DFT results

1. La2PdRh2(101) slab in P4/mbm, tetragonal, slab thickness = 5.1 Å: r²SCAN electron work function 2.76 eV
2. Br2ClIn in C2, monoclinic, 2D slab, 2-layer-thick film: HSEsol calculated band-gap energy 4.19 eV
3. Au3SbBi2 in Cmcm, (100) surface, 20.4 Å film: HSE calculated band-gap energy 0.00 eV
4. Ca2FN(001) slab in Fd-3m, cubic, slab thickness = 9.9 Å: N12 (remark: doubtful: it includes the strain energy of another functional's geometry) surface energy γ 0.59 J/m²
5. Pt3Se4 in I4_1/amd, tetragonal, antimony on the platinum site (6-fold site), 1 out of 12: HSE energy of substitution 1.56 eV
6. CuIr3La4 in Pmm2, orthorhombic, neutral antisite copper on the iridium sublattice (site 2 of 3), supercell size: 32 atoms: MS-PBEl density of states within about 0.4 eV of the Fermi energy 0.620 states/eV per atom
7. Rh2Ta(100) slab in Cmmm, orthorhombic, slab thickness = 5.8 Å: BEEF-vdW density of states within about 0.2 eV of the Fermi energy 0.657 states/eV per atom
8. Cd2CuInS4(100) slab in I-42m, tetragonal, slab thickness = 14.1 Å: PET-OMat-S (machine-learned potential) surface energy γ 0.80 J/m²
9. CdI2 in R-3m: LDA conduction-band effective mass 0.56 m0
10. Mg2ScCu in I4/mmm: GGA-PBEsol density of states within about 0.2 eV of the Fermi energy 0.725 states/eV per atom, modulus of rigidity (Hill average) 30.91 GPa, E_Hill 78.58 GPa, C11 92.65 GPa, C12 33.48 GPa, C13 48.28 GPa
11. CoCs2FS2 in P-3m1, trigonal: r²SCAN unit-cell edge length a 3.674 Å, c-axis length 11.34 Å
12. IrRhSi2Zn4(11-20) slab in P-6m2, hexagonal, slab thickness = 6.0 Å: GGA-PBEsol (remark: doubtful: the cell's symmetry or starting geometry may have kept it from a lower structure) electron work function 4.84 eV
13. Ni4Si4TiZr2 in Imm2, orthorhombic: HSE calculated band-gap energy 0.00 eV
14. ordered Ga0.25Al0.75As0.75Sb0.25 in Amm2, orthorhombic, cadmium on the aluminum site (next to 2 As and 2 Sb), 1 out of 12: HSE (remark: doubtful: it includes the strain energy of another functional's geometry) energy of substitution 1.45 eV
15. LiN2U in I4_1/amd, tetragonal, yttrium on the uranium site, 12.5% Y substitution: MVS density of states within about 0.4 eV of the Fermi energy 0.194 states/eV per atom, electron spin polarization in an energy window around E_F 86.19 %, net spin magnetization integrated over the cell 4.996 μB, maximum site-projected spin moment 1.040 μB
16. LuNbO4 in I4_1/amd, tetragonal: DD-RSH-CAM median of the energy distribution of optical transitions 11.70 eV
17. Rh2P2SeS in P21: HSE03 energy at which optical absorption first reaches 10 per micrometre 2.294 eV, R at 589 nm 44.72 %, refractive index at a wavelength of 589 nm 5.036, k (589 nm) 0.098, refractive index at a wavelength of 193 nm 1.924, k (193 nm) 2.516
18. AuI5K2 in C2/m, monoclinic: LDA (remark: doubtful: it includes the strain energy of another functional's geometry) heat of formation -1.06 eV atom⁻¹
19. CaINSr in R3m, rhombohedral, neutral strontium vacancy defect, supercell size: 28 atoms: GGA-PBEsol net spin magnetization integrated over the cell 2 μB, maximum site-projected spin moment 0.490 μB
20. S7SeSn3Ta in P3m1, trigonal, antimony on the tantalum site, 1 out of 4: TM density of states within about 0.4 eV of the Fermi energy 0.150 states/eV per atom
21. Bi2O6Zn in P-31m, trigonal: SevenNet-0 (machine-learned potential) mean atomic volume 13.4 Å³/atom
22. ordered Hf0.5Ti0.5MoN in Pm, monoclinic, neutral antisite molybdenum on the titanium sublattice, supercell size: 24 atoms: r²SCAN mean radial shift ⟨Δr⟩ of the defect's first neighbours (negative if inward) 0.037 Å, largest atomic shift in the host crystal 0.054 Å
23. orthorhombic Cu2GeSe3 in Imm2, orthorhombic, cadmium on the germanium site, 1 out of 5: optB88-vdW (remark: doubtful: it includes the strain energy of another functional's geometry) energy of substitution -0.45 eV
24. BiCa2F(001) slab in P4/nmm, tetragonal, slab thickness = 8.8 Å: optB88-vdW surface energy γ 0.62 J/m²